Computed values

HSE predicts that MoAgNi2 [I-4m2] has an elastic constant C13 of 158.3 GPa, an elastic constant C33 of 290.2 GPa, an elastic constant C44 of 65.35 GPa and a Poisson's ratio (Hill average) of 0.387.
GGA-PBEsol predicts that Sc2C [R-3m] has an elastic constant C13 of 26.95 GPa, an elastic constant C33 of 133.2 GPa, an elastic constant C44 of 22.73 GPa, a Poisson's ratio (Hill average) of 0.273, a longitudinal speed of sound in a polycrystal of 6.602 km/s and a transverse speed of sound in a polycrystal of 3.689 km/s.
BEEF-vdW gives TiCu3 [P4/mmm] an elastic constant C13 of 109.9 GPa, an elastic constant C33 of 143.8 GPa, an elastic constant C44 of 78.51 GPa, a Poisson's ratio (Hill average) of 0.363, a longitudinal speed of sound in a polycrystal of 4.683 km/s and a transverse speed of sound in a polycrystal of 2.172 km/s.
HSE predicts that La2AgCu [P4/mmm] has an elastic constant C13 of 38.59 GPa, an elastic constant C33 of 68.37 GPa, an elastic constant C44 of 22.27 GPa, a Poisson's ratio (Hill average) of 0.314, a longitudinal speed of sound in a polycrystal of 3.358 km/s and a transverse speed of sound in a polycrystal of 1.749 km/s.
HSE06+D3(BJ) gives SrMnAs [P4/nmm, #129] (remark: not the ground state; doubtful: it relaxed to a cell whose proportions differ from the given one's by over 8%) an elastic constant C13 of 22.71 GPa, an elastic constant C33 of 63.70 GPa, an elastic constant C44 of 35.42 GPa, a largest spin moment on one atom of 4.258 μB, a Poisson's ratio (Hill average) of 0.181 and a longitudinal speed of sound in a polycrystal of 4.328 km/s.
LDA predicts that RbMgH₂F [P4/mmm, #123] has an elastic constant C13 of 32.12 GPa, an elastic constant C33 of 128.7 GPa, an elastic constant C44 of 47.38 GPa, a Poisson's ratio (Hill average) of 0.193, a longitudinal speed of sound in a polycrystal of 5.599 km/s and a transverse speed of sound in a polycrystal of 3.453 km/s.
GGA-PBEsol gives Ga₂AsTe [R3̄m, #166] an elastic constant C13 of 50.19 GPa, an elastic constant C33 of 108.8 GPa, an elastic constant C44 of 40.40 GPa, a Poisson's ratio (Hill average) of 0.278, a longitudinal speed of sound in a polycrystal of 4.213 km/s and a transverse speed of sound in a polycrystal of 2.336 km/s.
GGA-PBEsol gives NbTiZnIn [P4mm, #99] an elastic constant C13 of 94.60 GPa, an elastic constant C33 of 195.6 GPa, an elastic constant C44 of 99.83 GPa, a Drude plasma energy (mean over directions) of 4.024 eV, a Drude plasma energy (in the basal plane) of 4.670 eV and a resistivity times mean free path, ρλ (mean over directions) of 14.37 10⁻¹⁶ Ω m².